When substitutional S on Si site 3 (1 Hf and 4 Si neighbors) in layer 1 of the a-Hf₀.₅₀Si₀.₅₀/Si interface (sample 4) is calculated with a tunnelling model on r²SCAN (VASP, relaxed), the log10 of the specific contact resistivity in Ω·cm² is -9.31. We ran a tunnelling model on r²SCAN (VASP, relaxed, k points: 4) on the boron dopant replacing silicon at site 1 of atomic plane 4 (coordinated by 4 Si) at the interface between silicon and amorphous Ti₀.₅₀Si₀.₅₀, sample 1 and found that its log10 of the specific contact resistivity in Ω·cm² is -9.22.